DFT results

| Formula | Space group | experiment | Functional | Result |
|---|---|---|---|---|
| trigonal In6AsP5 | P31m, No. 157 | - | GFN1-xTB (tight binding) | GH 22.96 GPa; E_VRH 61.63 GPa; largest normal-mode wavenumber at the simulation cell's Brillouin-zone center 342.0 cm-1; formation energy referenced to the P63mc phases of InP and InAs -13.94 meV/atom; Poisson's ratio from the Hill-averaged bulk and shear moduli 0.342; empirical-model Hv 3.467 GPa |
| rhombohedral CsTlO2 | R-3m, No. 166 | - | PBEsol | GH 25.94 GPa; E_VRH 70.13 GPa; elastic tensor component C11 120.8 GPa; elastic tensor component C12 79.29 GPa; elastic tensor component C13 44.21 GPa |
| Rb3K2CuAsP | R3m | - | PBEsol | GH 9.00 GPa; E_VRH 23.35 GPa; largest normal-mode wavenumber at the simulation cell's Brillouin-zone center 331.9 cm-1; formation energy referenced to the R-3m phases of Rb3K2CuP2 and Rb3K2CuAs2 -0.082 meV/atom; Poisson's ratio from the Hill-averaged bulk and shear moduli 0.297; polycrystalline P-wave velocity 3.035 km/s |
| β-cristobalite silicon(IV) oxide | I-42d, No. 122 | SiO2 (amorphous): Young's modulus = 70 GPa (293 K); SiO2 (amorphous, vitreous): shear modulus = 31 GPa (298 K) | WC | GH 27.60 GPa; E_VRH 62.18 GPa; elastic tensor component C11 75.03 GPa; elastic tensor component C12 -25.04 GPa; elastic tensor component C13 22.61 GPa; elastic tensor component C33 84.77 GPa |